First-principles data

BaGeS3 (space group P2_1/c) by r2SCAN and r2SCAN+rVV10 → highest polar LO phonon frequency 451 cm^-1